Crystal; Case; Theory; Remark; Result
isolated slab with 6 metal-atom layers built from bulk ferroelectric Pca21 Hf0.5Zr0.5O2 in the (101) orientation; polar axis along c, alternating Hf and Zr planes, 1 OH⁻ adsorbed on the positive surface and 1 H⁺ on the negative surface per 37 Å² cell; HSE06 on r²SCAN+rVV10 geometries; "not checked against measurements; sensitive to the arrangement of H; the k-mesh can miss a band edge"; "ionisation energy (polarization's positive face) 6.93 eV; ionisation energy (polarization's negative face) 6.84 eV; electron affinity (polarization's positive face) 1.50 eV; electron affinity (polarization's negative face) 1.41 eV; calculated band gap (counting any surface states) 5.43 eV"
isolated slab with 6 metal-atom layers built from bulk ferroelectric Pca21 HfO2 in the (111) orientation; bare slab, polar direction along c; one-shot HSE06 on r²SCAN+rVV10 orbitals and geometries; "not checked against measurements; the k-mesh can miss a band edge"; "ionisation energy (polarization's positive face) 5.28 eV; ionisation energy (polarization's negative face) 7.99 eV; electron affinity (polarization's positive face) 1.77 eV; electron affinity (polarization's negative face) 4.48 eV; calculated band gap (counting any surface states) 3.51 eV"
isolated slab with 8 metal-atom layers built from bulk P21/c ZrO2 in the (-111) orientation; bare surfaces; one-shot HSE06 on r²SCAN+rVV10 orbitals and geometries; "not checked against measurements; the k-mesh can miss a band edge"; "ionisation energy (mean of both faces) 7.60 eV; electron affinity (mean of both faces) 2.55 eV; calculated band gap (counting any surface states) 5.05 eV"
a free-standing (001) film of 10 cation layers cut from rutile (P42/mnm) TiO2; 2×2 cell, with 4 H2O taken up on each face per 84 Å² cell; one-shot HSE06 on r²SCAN+rVV10 orbitals and geometries; "not checked against measurements; sensitive to the arrangement of H; the k-mesh can miss a band edge"; ionisation energy (mean of both faces) 7.42 eV